Simulation summary

one N atom replacing one O atom in amorphous In-Ga-Zn oxide (In:Ga:Zn atomic ratio 4:1:1), O site originally coordinated by Ga (2.07 Å) and three In (2.18, 2.19 and 2.20 Å) / HISS (remark: a learned potential made the glass; not checked against measurements, and a related check on crystals missed; a single hole may be bound too weakly; one site in one model) / effective electron–electron correlation energy U: 0.34 eV
CF3C(O)CC(O)O* on Cu(111) / rev-vdW-DF2 / q_ads (Bader): -1.53 e / adsorption-induced work function shift Δφ for a surface area of 1.41 nm² per adsorbate: 0.90 eV / largest harmonic frequency of the adsorbed species: 1670 cm⁻¹